Computed values

r²SCAN gives Li2BaCaAs2 [P-3m1, trigonal] a m_h* (harmonic average over directions) of 0.238 m_0.
GGA-PBEsol gives CsKAg2ZrS4 [P2, monoclinic] (+2.4% biaxial strain in the (010) plane, other dimensions held) (remark: without LO-TO splitting) a highest optical phonon frequency at Γ of 368 cm^-1.
HSE predicts that InTaF6 [R-3, rhombohedral] (remark: doubtful) has a m_h* (harmonic average over directions) of 1.293 m_0.
PET-OMat-S (machine-learned potential) gives SrMn2P2 [P-3m1, trigonal] a cell volume per atom of 18.2 Å3/atom.
GGA-PBEsol predicts that MgRu2ZnGa2 [P-3m1, trigonal] has a calculated band gap of 0.00 eV.
GGA-PBEsol predicts that MnNiO2 [Cmmm, orthorhombic] has an a-axis length of 6.021 Å, a b of 8.338 Å, a length of lattice vector c of 2.995 Å, a density of 6.434 g/cm3, an average nearest-neighbor distance of 2.052 Å and a shortest Ni–neighbor distance in the first coordination shell of 2.017 Å.
r²SCAN predicts that Heusler TiPd2In (remark: without LO-TO splitting) has a highest optical phonon frequency at Γ of 186 cm^-1.
TM predicts that NbCoPdSi2 [I-4m2, tetragonal] has a density of states N(E) averaged over approximately E_F ± 0.2 eV of 0.566 states/eV per atom, an electron spin polarization in an energy window around E_F of 34.04 % and a max. atomic spin moment m_s of 0.401 μB.
GGA-PBEsol predicts that NiAs-type scandium monotelluride has a bulk modulus B_0 of 70 GPa.
GGA-PBEsol gives In2Ga2S5Se [C2, monoclinic] (-3% uniaxial strain along [100]) (remark: doubtful: the gap is so narrow that the bands may be crossed or inverted) a calculated smallest valence-to-conduction band gap at the same k-point of 0.247 eV.
r²SCAN+SOC gives Cu2CdSiSTe2Se [Cm, monoclinic] a cell volume per atom of 24.2 Å3/atom.
r²SCAN predicts that Na2H2ClF3 [Pm, monoclinic] (+1.5% biaxial strain in the (001) plane) (remark: without LO-TO splitting) has a highest optical phonon frequency at Γ of 2201 cm^-1.
BEEF-vdW predicts that TiSiC2 [P-4m2, tetragonal] (remark: without LO-TO splitting) has a highest optical phonon frequency at Γ of 747 cm^-1.
r²SCAN+SOC gives Cd2Zn2STe2Se [Pm, monoclinic] an E_form of -0.65 eV per atom.
GGA-PBEsol predicts that fluorite ceria (+0.8% uniaxial strain along [110]) has an energy relative to the unstrained structure of 0.397 meV/atom and a uniaxial stress (tension positive) of 1.435 GPa.
GGA-PBEsol predicts that HfZr2NbN4 [Pmm2, orthorhombic] has a density of states N(E) averaged over approximately E_F ± 0.2 eV of 0.354 states/eV per atom, a Voigt–Reuss–Hill shear modulus of 162.4 GPa, a VRH-averaged elastic modulus E of 409.3 GPa, a Voigt-Reuss-Hill Poisson ratio ν_VRH of 0.260, a speed of sound (longitudinal, polycrystalline) of 7.323 km/s and a polycrystalline transverse sound velocity of 4.170 km/s.